revPBE run on α-Zr finished: D(E) averaged from about 0.2 eV below to about 0.2 eV above EF = 1.028 states/eV per atom, mean Fermi speed = 3.241 10⁵ m/s